Computed values

| Formula | Space group | Case | Functional | Remark | Result |
|---|---|---|---|---|---|
| sapphire (Al2O3) | - | Ga–H defect pair (Ga_Al–H_i), charge -1, atom: Al with 1 H at 1.75 Å and 6 O at 1.87 to 2.09 Å, 1.8 Å from the defect | PBEsol ΔSCF on r²SCAN geometries | such values missed their lab check, which had only other elements | core-level Al 2p binding-energy shift (relative to the perfect crystal) -0.36 eV |
| a-ZrO2-coated a-Al2O3 | - | Al atom (bonded to 4 O at 1.71 to 1.78 Å; 0.2 Å into the amorphous Al2O3 from the interface) in a stack | HSE06 ΔSCF | atoms' shifts narrowly missed their lab check; one small model of the interface; the frozen core made Al's shifts 12% off in test molecules | core-level Al 2p binding-energy shift (relative to the mean line inside the amorphous Al2O3) -0.59 eV |
| TiN(001)–amorphous Al2O3–TiN(001) junction with O added at an areal density of 5.2 nm⁻² | - | Al atom (bonded to 5 O at 1.78 to 2.09 Å; 2.1 Å from the defect's centre; 3.8 Å into the amorphous Al2O3 from the electrode's outer plane) at interstitial H (2.5 Å into the amorphous Al2O3 from the electrode's outer plane) in a stack | PBEsol ΔSCF on r²SCAN geometries | atoms' shifts narrowly missed their lab check; one small model of the interface; the stack has a lower, rebuilt form; the frozen core made Al's shifts 12% off in test molecules | core-level Al 2p binding-energy shift (relative to the same atom without the defect) 0.77 eV; initial-state part of the Al 2p shift (relative to the same atom without the defect) 0.76 eV; final-state (screening) part of the Al 2p shift (relative to the same atom without the defect) 0.01 eV |
| Al2O3 on GaN(0001) | - | Al atom (bonded to 4 O at 1.74 to 1.85 Å; 2.1 Å from the defect's centre; 4.1 Å into the amorphous Al2O3 from the interface at the Ga face (0001) of GaN) at an O vacancy (charge +2; 3.6 Å into the amorphous Al2O3 from the interface at the Ga face (0001) of GaN) in a stack | HSE06 ΔSCF | atoms' shifts narrowly missed their lab check; one small model of the interface; the glass has partly ordered; includes a wider rearrangement of the stack; the frozen core made Al's shifts 12% off in test molecules | core-level Al 2p binding-energy shift (relative to the mean line inside the amorphous Al2O3 without the defect) 1.32 eV |
| pair of Ru(0001) electrodes separated by amorphous Al2O3 | - | Al atom (bonded to 3 O at 1.74 to 1.86 Å and 3 Ru at 2.60 to 2.73 Å; 2.1 Å into the amorphous Al2O3 from the electrode's outer plane) in a stack | LAK ΔSCF on r²SCAN geometries | atoms' shifts narrowly missed their lab check; one small model of the interface; the stack has a lower, rebuilt form; the shift's zero is unsure by a few tenths of an eV; the frozen core made Al's shifts 12% off in test molecules | core-level Al 2p binding-energy shift (relative to the mean line 3 to 5.5 Å from the metal in the amorphous Al2O3) -1.53 eV |
| a-Al2O3-coated a-SiO2 | - | Al atom (bonded to 4 O at 1.71 to 1.82 Å; 2.8 Å from the defect's centre; 3.0 Å into the amorphous Al2O3 from the interface) at an O vacancy with added H (charge +1; 0.3 Å into the amorphous Al2O3 from the interface) in a stack | HSE06 ΔSCF | atoms' shifts narrowly missed their lab check; one small model of the interface; includes a wider rearrangement of the stack; the frozen core made Al's shifts 12% off in test molecules | core-level Al 2p binding-energy shift (relative to the same atom without the defect) 1.34 eV |
| Al2O3/GaAs(001) stack (As-terminated substrate) | - | Al atom (bonded to 3 O at 1.80 to 1.83 Å and 1 As at 2.41 Å; 1.3 Å into the amorphous Al2O3 from the interface) in a stack | PBEsol ΔSCF on HSE06 geometries | atoms' shifts narrowly missed their lab check; one small model of the interface; the frozen core made Al's shifts 12% off in test molecules | core-level Al 2p binding-energy shift (relative to the mean line inside the amorphous Al2O3) -0.50 eV; initial-state part of the Al 2p shift (relative to the mean line inside the amorphous Al2O3) 0.30 eV; final-state (screening) part of the Al 2p shift (relative to the mean line inside the amorphous Al2O3) -0.80 eV |
| Al2O3 (amorphous) on (001) SnO | - | Al atom (bonded to 5 O at 1.82 to 1.95 Å; 2.9 Å into the amorphous Al2O3 from the interface) in a stack | HSE06 ΔSCF on HSE06+D3(BJ) geometries | atoms' shifts narrowly missed their lab check; one small model of the interface; the frozen core made Al's shifts 12% off in test molecules | core-level Al 2p binding-energy shift (relative to the mean line inside the amorphous Al2O3) 0.87 eV |
| amorphous Al2O3 on monolayer MoS2 | - | Al atom (bonded to 6 O at 1.83 to 1.97 Å; 5.9 Å into the amorphous Al2O3 from the interface) in a stack | HSE06 ΔSCF on HSE06+D3(BJ) geometries | atoms' shifts narrowly missed their lab check; one small model of the interface; the frozen core made Al's shifts 12% off in test molecules | core-level Al 2p binding-energy shift (relative to the mean line inside the amorphous Al2O3) -0.38 eV |
| a-HfO2-coated a-Al2O3 | - | Al atom (bonded to 5 O at 1.83 to 1.96 Å; 1.6 Å from the defect's centre; 0.1 Å into the amorphous HfO2 from the interface) at an O vacancy (charge +2; 1.7 Å into the amorphous HfO2 from the interface) in a stack | r²SCAN ΔSCF on HSE06 geometries | atoms' shifts narrowly missed their lab check; one small model of the interface; includes a wider rearrangement of the stack; the frozen core made Al's shifts 12% off in test molecules | core-level Al 2p binding-energy shift (relative to the same atom without the defect) 0.31 eV |
| amorphous Al2O3 between W(110) electrodes | - | Al atom (bonded to 5 O at 1.79 to 2.05 Å; 5.5 Å into the amorphous Al2O3 from the electrode's outer plane) in a stack | LAK ΔSCF on r²SCAN geometries | atoms' shifts narrowly missed their lab check; one small model of the interface; the stack has a lower, rebuilt form; the shift's zero is unsure by a few tenths of an eV; the frozen core made Al's shifts 12% off in test molecules | core-level Al 2p binding-energy shift (relative to the mean line 3 to 5.5 Å from the metal in the amorphous Al2O3) 0.59 eV |
| pseudomorphic Al0.25Ga0.75N on GaN(0001) | - | Al atom (bonded to 4 N at 1.83 to 2.29 Å; 2.7 Å from the defect's centre; 1.7 Å into the Al0.25Ga0.75N from the interface at the N face (000-1) of GaN) at an N vacancy (charge +3; 0.9 Å into the GaN from the interface at the N face (000-1) of GaN) in a stack | PBEsol ΔSCF on HSE06 geometries | atoms' shifts narrowly missed their lab check; one small model of the interface; the alloy is an ordered stand-in; the frozen core made Al's shifts 12% off in test molecules | core-level Al 2p binding-energy shift (relative to the mean line inside the Al0.25Ga0.75N without the defect) 1.43 eV; initial-state part of the Al 2p shift (relative to the mean line inside the Al0.25Ga0.75N without the defect) 1.46 eV; final-state (screening) part of the Al 2p shift (relative to the mean line inside the Al0.25Ga0.75N without the defect) -0.03 eV |
| amorphous HfO2 sandwiched between Ti3AlC(001) electrodes | - | Al atom (bonded to 7 Ti at 2.64 to 2.84 Å, 1 Al at 2.83 Å and 1 Hf at 3.12 Å; bonded to the added Al; in the electrode's outer plane) at Al on Ti's site (in the electrode's outer plane) in a stack | LAK ΔSCF on r²SCAN geometries | atoms' shifts narrowly missed their lab check; one small model of the interface; the stack's own moments are left out; the frozen core made Al's shifts 12% off in test molecules | core-level Al 2p binding-energy shift (relative to the same atom without the defect) 0.10 eV |
| wurtzite AlN | - | Ge–vacancy defect pair (Ge_Al–V_N), charge 0, atom: Al with 3 N at 1.89 to 1.91 Å, 1.8 Å from the defect | HSE06 ΔSCF on r²SCAN geometries | such values missed their lab check, which had only other elements | core-level Al 2p binding-energy shift (relative to the perfect crystal) -0.13 eV |
| zincblende AlAs | - | As-on-Al antisite defect (As_Al), charge +2, atom: Al with 4 As at 2.44 to 2.52 Å, 4.1 Å from the defect | r²SCAN ΔSCF | such values missed their lab check, which had only other elements | core-level Al 2p binding-energy shift (relative to the perfect crystal) 0.64 eV; initial-state part of the Al 2p shift (relative to the perfect crystal) 0.66 eV; final-state (screening) part of the Al 2p shift (relative to the perfect crystal) -0.02 eV |
| Al2O3/SiO2 on Si(001) | - | Al atom (bonded to 4 O at 1.74 to 1.80 Å; 4.5 Å into the amorphous Al2O3 from the SiO2/Al2O3 interface nearest the channel's lower face) in a stack | r²SCAN ΔSCF on HSE06 geometries | atoms' shifts narrowly missed their lab check; one small model of the interface; the frozen core made Al's shifts 12% off in test molecules | core-level Al 2p binding-energy shift (relative to the mean line inside the amorphous Al2O3) -0.43 eV |
| Al2O3-covered Si(001) | - | Al atom (bonded to 5 O at 1.80 to 1.96 Å; 3.9 Å into the amorphous Al2O3 from the interface) in a stack | r²SCAN ΔSCF on HSE06 geometries | atoms' shifts narrowly missed their lab check; one small model of the interface; the frozen core made Al's shifts 12% off in test molecules | core-level Al 2p binding-energy shift (relative to the mean line inside the amorphous Al2O3) -0.22 eV |
| Al2O3/4H-SiC(0001) interface | - | Al atom (bonded to 6 O at 1.81 to 2.14 Å; 1.9 Å into the amorphous Al2O3 from the interface at the Si face (0001) of 4H-SiC) in a stack | r²SCAN ΔSCF on HSE06 geometries | atoms' shifts narrowly missed their lab check; one small model of the interface; the frozen core made Al's shifts 12% off in test molecules | core-level Al 2p binding-energy shift (relative to the mean line inside the amorphous Al2O3) -0.87 eV |
| beta-Si3N4 | - | Al–C defect pair (Al_Si–C_Si), charge -1, atom: Al with 4 N at 1.83 to 1.86 Å, part of the defect | PBEsol ΔSCF on r²SCAN geometries | such values missed their lab check, which had only other elements | core-level Al 2p binding-energy shift (relative to Al on Si's site at charge -1) 0.13 eV |
| monoclinic Ga2O3 | - | Al–O defect pair (Al_Ga–O_i), charge -2, on the Ga site with 6 O at 1.94 to 2.08 Å, atom: Al with 6 O at 1.76 to 1.98 Å, part of the defect | r²SCAN ΔSCF | such values missed their lab check, which had only other elements | core-level Al 2p binding-energy shift (relative to Al on Ga's site at charge 0) -1.08 eV; initial-state part of the Al 2p shift (relative to Al on Ga's site at charge 0) -1.08 eV; final-state (screening) part of the Al 2p shift (relative to Al on Ga's site at charge 0) 0.00 eV |
| a-Al2O3-coated a-InGaZnO4 | - | Al atom (bonded to 3 O at 1.72 to 1.77 Å and 1 N at 1.87 Å; bonded to the added N; 0.5 Å into the amorphous Al2O3 from the interface) at an O vacancy with added N (charge +1; 0.1 Å into the amorphous InGaZnO4 from the interface) in a stack | HSE06 ΔSCF | atoms' shifts narrowly missed their lab check; one small model of the interface; includes a wider rearrangement of the stack; the frozen core made Al's shifts 12% off in test molecules | core-level Al 2p binding-energy shift (relative to the same atom without the defect) 0.60 eV |
| a-Al2O3-coated a-InGaZn4O7 | - | Al atom (bonded to 5 O at 1.83 to 1.94 Å; 3.7 Å from the defect's centre; 3.6 Å into the amorphous Al2O3 from the interface) at an O vacancy with added 2 H (charge +2; 0.1 Å into the amorphous Al2O3 from the interface) in a stack | HSE06 ΔSCF | atoms' shifts narrowly missed their lab check; one small model of the interface; includes a wider rearrangement of the stack; atoms move off their sites; the frozen core made Al's shifts 12% off in test molecules | core-level Al 2p binding-energy shift (relative to the same atom without the defect) 1.39 eV |
| rhombohedral LaAlO3 | R-3c | vacancy of Al next to a vacancy of O, charge -1, atom: Al with 5 O at 1.77 to 1.87 Å, 2.1 Å from the defect | HSE06 ΔSCF on r²SCAN geometries | such values missed their lab check, which had only other elements | core-level Al 2p binding-energy shift (relative to the perfect crystal) 0.16 eV |
| anatase (TiO2) | - | Al–vacancy defect pair (Al_Ti–V_O), charge +1, atom: Al with 5 O at 1.77 to 1.86 Å, part of the defect | PBEsol ΔSCF on r²SCAN geometries | such values missed their lab check, which had only other elements; HSE06 may give another structure | core-level Al 2p binding-energy shift (relative to Al on Ti's site at charge -1) 0.07 eV |